First-principles data

hybrid DFT (HSE06) predicts that substitutional I on the Se site (ISe) (site 2 of 5) in Cd3Zn3Se5Te in No. 156 (1 of 15 replaced) (remark: doubtful: it includes the strain energy of another functional's geometry) has an energy of substitution of 1.6 eV.
N12 gives substitutional Ge on the C site (GeC) (next to 2 Ta and 4 Ti) in TaTi3C4 (tantalum titanium carbide) in No. 221 (1 of 16 replaced) (remark: doubtful) an energy of substitution of 3.7 eV.
DFT (r2SCAN) gives substitutional Cl on the Se site (ClSe) (site 1 of 2) in Y4ZnSe3 (yttrium zinc selenide) in No. 139 (1 of 12 replaced) an energy of substitution of 0.7 eV.
DFT-PBEsol predicts that substitutional In on the Mg site (InMg) in CsMg4Bi3 intermetallic in No. 123 (1 of 16 replaced) (remark: doubtful: the k-mesh, or the interpolation on it, may be too coarse) has an energy of substitution of 0.8 eV.
rVV10 gives substitutional Sb on the S site (SbS) in gallium monosulfide (GaS) in No. 166 (1 of 26 replaced) an energy of substitution of 2.4 eV.
DFT-PBEsol gives substitutional As on the Si site (AsSi) in Ge8SiC in No. 44 (1 of 5 replaced) an energy of substitution of 0.2 eV.
PET-MAD-S 1.6+D3(BJ) (machine-learned potential) gives substitutional Se on the Sb site (SeSb) (next to 4 Al) in ordered Ga0.25Al0.75Sb in No. 38 (1 of 16 replaced) an energy of substitution of -0.7 eV.
DFT (r2SCAN) predicts that substitutional I on the Te site (ITe) (site 1 of 3) in MgCd5Te6 (magnesium cadmium telluride) in No. 115 (1 of 12 replaced) has an energy of substitution of 1.1 eV.
SevenNet-0 (machine-learned potential) gives substitutional Sn on the As site (SnAs) (site 6 of 6) in Ga8PAs6Sb in No. 6 (1 of 12 replaced) an energy of substitution of 1.0 eV.
DFT (r2SCAN) gives substitutional Ta on the Pt site (TaPt) in NbSnPtS6 (niobium tin platinum sulfide) in No. 156 (1 of 4 replaced) (remark: doubtful: it includes the strain energy of another functional's geometry) an energy of substitution of -1.2 eV.
DFT (r2SCAN) gives substitutional Sb on the Si site (SbSi) in CoNi3Si8 (cobalt nickel silicide) in No. 69 (1 of 16 replaced) an energy of substitution of 2.2 eV.
r2SCAN+rVV10 predicts that substitutional Cl on the O site (ClO) (site 1 of 3) in Sr2CoReO6 (strontium cobalt rhenium oxide) in No. 14 (1 of 24 replaced) (remark: not the ground state; doubtful: it includes the strain energy of another functional's geometry) has an energy of substitution of 2.9 eV.
DFT-PBEsol gives substitutional Hg on the In site (HgIn) (site 3 of 4) in In4Ga3As7 (indium gallium arsenide) in No. 8 (1 of 12 replaced) (remark: doubtful) an energy of substitution of 1.0 eV.
DFT-PBEsol predicts that substitutional Cl on the Te site (ClTe) (next to 1 Ti and 2 Zr) in a sheet of ordered Zr0.75Ti0.25Te2 (1 of 24 replaced) (remark: doubtful) has an energy of substitution of -1.3 eV.
PET-OMat-S (machine-learned potential) predicts that substitutional As on the Sn site (AsSn) in L12 Pd3Sn in No. 221 (1 of 8 replaced) has an energy of substitution of 1.3 eV.
PBEsol+D3(BJ) predicts that substitutional Hg on the Na site (HgNa) in NaTlO2 (sodium thallium oxide) in No. 141 (1 of 8 replaced) (remark: doubtful: it includes the strain energy of another functional's geometry) has an energy of substitution of 2.8 eV.
PET-OMat-S+D3(BJ) (machine-learned potential) predicts that substitutional Ag on the Sr site (AgSr) (4-fold site) in strontium hafnium oxide (SrHfO3) in No. 63 (1 of 8 replaced) has an energy of substitution of 6.7 eV.
OFR2 predicts that substitutional As on the Cd site (AsCd) in NaCl-type cadmium monosulfide (1 of 27 replaced) (remark: doubtful: it includes the strain energy of another functional's geometry) has an energy of substitution of 1.4 eV.
r2SCAN+rVV10+SOC gives substitutional In on the Sn site (InSn) (site 3 of 3) in Pb5Sn3S4Se4 in No. 25 (1 of 6 replaced) (remark: doubtful: it includes the strain energy of another functional's geometry) an energy of substitution of 0.0 eV.
hybrid DFT (HSE06) gives substitutional P on the N site (PN) in In4NAs3 in No. 115 (1 of 4 replaced) (remark: doubtful: it includes the strain energy of another functional's geometry) an energy of substitution of -1.8 eV.
MACE-MPA-0+D3(BJ) (machine-learned potential) predicts that substitutional Si on the B site (SiB) in silver metaborate (AgBO2) in No. 12 (1 of 8 replaced) has an energy of substitution of 0.0 eV.
MS-PBEl predicts that Sc substituting for Nb in NbVGe2Sb2 in P4mm (1 in 4) (remark: doubtful: it includes the strain energy of another functional's geometry) has an energy of substitution of -0.3 eV.
hybrid DFT (HSE06) gives substitutional Sb on the P site (SbP) (site 2 of 4) in In7AlP4As4 in No. 8 (1 of 12 replaced) (remark: doubtful: it includes the strain energy of another functional's geometry) an energy of substitution of 0.5 eV.
DFT (r2SCAN) predicts that substitutional Ag on the Ir site (AgIr) in Y2IrRh intermetallic in No. 225 (1 of 8 replaced) has an energy of substitution of 1.2 eV.